a-SiO2 with a surface OH coverage of 4.1 per nm², reaction O-H* + SiH2I2 → O-SiHI2* + H2, surface cell area 1.45 nm² by r²SCAN+rVV10 (remark: not checked against measurements; one patch of a glass that a learned potential made; the slab has a lower form) -> energy of the adsorbed products relative to the separated reactants -1.06 eV, reaction energy between isolated reactants and isolated products -1.03 eV, energy cost of desorbing the volatile by-product 0.04 eV
clean W(110) surface, reaction Mo(NMe2)4 → Mo(NMe2)3* + NMe2* (Mo(NMe2)4 = tetrakis(dimethylamido)molybdenum) at a full inhibitor layer of (dimethylamino)trimethylsilane (bound by SiMe3(NMe2) → SiC5H14N* + ½ H2; 2.0 per nm²), surface cell area 1.48 nm² by rev-vdW-DF2//r²SCAN+rVV10 (remark: not checked against measurements; a product has no bond to the surface, and might desorb; the inhibitors move aside, over an unknown barrier) -> energy of the adsorbed products relative to the separated reactants 0.78 eV
Mo(110) clean surface, reaction WF6 → WF5* + F* (dissociative adsorption), 1.12 nm² supercell by r²SCAN+rVV10 (remark: not checked against measurements) -> ΔE_rxn from the separated reactants to the product, at the most favourable site found -3.77 eV
reaction Mo(C6H6)2* → Mo(cyclo[CCHCHCHCHCH])(C6H6)* + H* on Si-terminated hexagonal MoSi2(10-11) by RPBE//rev-vdW-DF2 (remark: this method puts whole depositions too far uphill) -> energy of reaction with all species adsorbed separately -0.84 eV
the reaction SiHOC(CF3)(CHC(CF3)(O))* → hfac* + SiH* on Ir(111), hfac: hexafluoroacetylacetonate by rev-vdW-DF2 (remark: not checked against measurements) -> energy of reaction with all species adsorbed separately 0.31 eV
TiO2 glass, reaction Ti-O + H2O → Ti-OH + H-O of one molecule with one Ti-O bond, attack at the Ti of one TiO6 unit, 1.92 Å bond taken as typical, leaving O shared by 3 Ti at 97° and 155° to this bond by r²SCAN+rVV10 (remark: this method missed its lab check on reaction energies; a learned potential made the glass; other bonds change too; the search is unsure in glasses with a metal; the attacked bond doesn't fully break) -> reaction energy ΔE referenced to the isolated molecule and the bare glass, negative if favorable 0.27 eV
clean Cu(111) surface, reaction EtOH → C2H5O* + H* (by C-H scission; EtOH = ethanol), surface cell area 0.88 nm² by r²SCAN+rVV10 (remark: not checked against measurements) -> reaction energy before product desorption, relative to the separated reactants, with the surface annealed 0.14 eV
amorphous Si3N4 surface with 4.3 NH2 nm⁻² and 4.3 NH nm⁻², reaction N-H* + B2H6 → N-B2H5* + H2, surface cell area 1.16 nm² by optB88-vdW//r²SCAN+rVV10 (remark: not checked against measurements; its edge-sharing tetrahedra may be unusually reactive; one patch of a glass that a learned potential made; other bonds change too; the slab has a lower form) -> energy of the adsorbed products relative to the separated reactants -0.92 eV, reaction energy between isolated reactants and isolated products -0.82 eV, energy cost of desorbing the volatile by-product 0.10 eV
reaction CH3C(O)CHC(CH2)O* + O* → CH2C(O)CHC(CH2)O* + OH* on the Ru(0001) surface by r²SCAN+rVV10//rev-vdW-DF2 (remark: not checked against measurements) -> energy of reaction with all species adsorbed separately 0.16 eV
dissociation of adsorbed SiClF into adsorbed SiF and an adsorbed Cl atom on Si-terminated PtSi(011) (axes b < a < c) by rev-vdW-DF2 (remark: not checked against measurements) -> energy of reaction with all species adsorbed separately -0.38 eV
clean (10-10) surface of AlN, reaction Si (adatom) + Al (top layer) → Si (top layer) + Al (adatom) (an adatom's exchange into the top layer), 1.23 nm² supercell by rev-vdW-DF2//r²SCAN+rVV10 (remark: not checked against measurements) -> E_rxn 0.07 eV
the reaction Al(CH3)F* → AlF* + CH3* on Al-terminated Al3Ta(110) by RPBE//rev-vdW-DF2 (remark: this method puts whole depositions too far uphill) -> energy of reaction with all species adsorbed separately 0.65 eV
RuCl(CO)* dissociation to RuCl* and CO* on the Al-terminated RuAl(100) surface at a precoverage of 5.6 C nm⁻², supercell area of 1.07 nm² by optB88-vdW//rev-vdW-DF2 (remark: this method puts whole depositions too far uphill; the surface itself rearranges; the layer rearranges into a higher form than its reference, and a lower one may exist) -> energy of reaction with all species adsorbed separately 0.28 eV
fluorinated (010)-oriented beta-phase Ga2O3, fluorine areal density 11.6×10¹⁴ cm⁻², ligand transfer F* + AlCl(CH3)2 → Cl* + AlF(CH3)2, which hands Cl to a top Ga atom (originally bonded to 3 F and 2 O; already with 1 Cl in place of as many F), 1.37 nm² supercell by rev-vdW-DF2//r²SCAN+rVV10 (remark: not checked against measurements; other bonds change too; the ligand ends on another atom; the surface is metastable, as it has a lower form) -> ΔE (separated reactants → separated products) -0.57 eV, energy of the desorbed gaseous product relative to its adsorbed state 1.10 eV
(2×1)-reconstructed Si0.5Ge0.5(100) with each dimer atom capped by one H, reaction PCl3 → PCl2* + Cl* (opening one of the surface's Si-Ge bonds), surface cell area 1.22 nm² by HSE06-D3(BJ)//r²SCAN+rVV10 (remark: not checked against measurements; one random arrangement of the alloy) -> reaction energy before product desorption, relative to the separated reactants, with the surface annealed -1.14 eV
a-HfO2 with a surface OH coverage of 6.7 per nm², reaction OH* + Hhfac → hfac* + H2O (Hhfac = hexafluoroacetylacetone (enol)), surface cell area 1.19 nm² by HSE06-D3(BJ)//r²SCAN+rVV10 (remark: not checked against measurements; one patch of a glass that a learned potential made) -> net reaction energy with reactants and products at infinite separation and the surface annealed -0.86 eV